Simulation summary

dried amorphous SiO2, with strained, exposed Si and 1.4 free OH per nm², surface O atom (bonded to H and Si, and to Hf of the adsorbate; 0.2 Å below the adsorbate-free surface's top heavy atom) beside intact adsorbed HfF4, coverage 0.69 per nm² by HSE06 ΔSCF on r2SCAN+rVV10 geometries (remark: its lab check passed, but had no case like this; one small patch, and a learned potential made the glass; the surface is metastable, as it has a lower form; partly dissociated, with a bond stretched by over 18%; at best metastable, as a reacted form is lower) -> O 1s binding energy (referenced to the vacuum level of the adsorbate-free surface, calibrated to one measured line) 539.78 eV, O 1s BE shift from the substrate signal 1.63 eV